Calculated properties

At the DFT (PBEsol) level, the In_{V} defect in cubic Fr₂VBr₆ (francium vanadium bromide) (Fm-3m) (on 1 of 4 sublattice sites) shows a substitution energy of 0.54 eV.
At the DFT (PBEsol) level, the Ga_{Ti} defect in trigonal TiSi₂C₃ (P3m1) (on 1 of 9 sublattice sites) shows a substitution energy of 2.07 eV.
At the HSE06 hybrid DFT level, the Sb_{Al} defect (6-fold site) in delta-Al₃Ni₂ (P-3m1) (on 1 of 18 sublattice sites) (remark: doubtful: it includes the strain energy of another functional's geometry) shows a substitution energy of 1.16 eV.
According to MACE-MPA-0 (machine-learned potential), the Sn_{As} defect (site 2 of 3) in tetragonal Ga₅Al₂PAs₆ (I-4m2) (on 1 of 12 sublattice sites) has a substitution energy of 1.18 eV.
According to HSE06 hybrid DFT, the Al_{Mg} defect (next to 4 Ag and 4 Mg) in cubic Mg-La-Ag compound Mg₂LaAg (F-43m) (on 1 of 16 sublattice sites) has a substitution energy of -0.26 eV.
According to OFR2, the W_{Nb} defect in L12 NbRu₃ (on 1 of 8 sublattice sites) (remark: doubtful: it includes the strain energy of another functional's geometry) has a substitution energy of 0.44 eV.
According to HSE06 hybrid DFT, the O_{N} defect (site 6 of 6) in monoclinic Sc₂In₃GaN₆ (scandium indium gallium nitride) (Cm) (on 1 of 24 sublattice sites) (remark: doubtful: it includes the strain energy of another functional's geometry) has a substitution energy of -1.80 eV.
According to MS-B86bl, In substituting for Si in PtPdSi (P4/nmm) (1 in 8) has a substitution energy of 0.61 eV.
At the PET-OMat-S (machine-learned potential) level, the Ni_{Pd} defect in tetragonal Sr-Ca-Pd compound SrCa₂Pd₂ (P4/mbm) (on 1 of 12 sublattice sites) shows a substitution energy of 1.41 eV.
At the r2SCAN meta-GGA level, the Tl_{Cd} defect in perovskite cadmium metastannate (on 1 of 8 sublattice sites) shows a substitution energy of 2.05 eV.
At the rev-vdW-DF2 level, the B_{C} defect (site 1 of 2) in monoclinic GeSiC (Cm) (on 1 of 12 sublattice sites) (remark: doubtful: it includes the strain energy of another functional's geometry) shows a substitution energy of -1.33 eV.
At the DFT (PBEsol) level, Cr substituting for Mn in MnFeSn4 (I422) (1 in 4) shows a substitution energy of 0.34 eV.
According to PET-OMat-S (machine-learned potential), the Fe_{Ni} defect in hexagonal Nb₄NiInC₂ (niobium nickel indium carbide) (P-6m2) (on 1 of 4 sublattice sites) has a substitution energy of 0.51 eV.
At the r2SCAN meta-GGA level, the W_{Ga} defect in zinc blende gallium(III) arsenide (F-43m) (on 1 of 16 sublattice sites) shows a substitution energy of 3.63 eV.
According to DFT (PBEsol), the Al_{Si} defect (site 2 of 2) in hexagonal magnesium silicide (Mg₂Si) (P-62m) (on 1 of 18 sublattice sites) has a substitution energy of 0.63 eV.
According to HSE06 hybrid DFT, the Cu_{Mn} defect in hexagonal Mn-Ir compound MnIr₃ (P-6m2) (on 1 of 9 sublattice sites) has a substitution energy of -0.40 eV.